O/Ir(111) after exposure to 30 L of O2 at 200 K was studied in BEEF-vdW (VASP, hop ceiling: 0.01), where its adsorption energy of the last O atoms equals -1.14 eV and its mean O adsorption energy equals -1.29 eV.
Within HSE06 + spin-orbit coupling, Ga_Si at the a-Ti0.50(Si,Ge)0.50/Si0.5Ge0.5 contact (sample 13, plane 2, site 1, neighbours: 1 Ge, 3 Si) is found to have a segregation energy from the bulk of -0.23 eV and a shift of the electron barrier of 0.190 eV.
Within CCSD(T) (PySCF, basis: cc-pV(T+d)Z), H3Si–NH2 bond insertion by AlCl is found to have an insertion barrier of 63.40 kJ/mol.
Within r2SCAN (CP2K, on a learned potential's structure, mesh ang: 40, transmission mesh ang: 190), a 2× Cu Σ5(210) grain-boundary supercell with O inserted interstitially at site 1 is found to have a specific resistance of 0.614 fΩ m².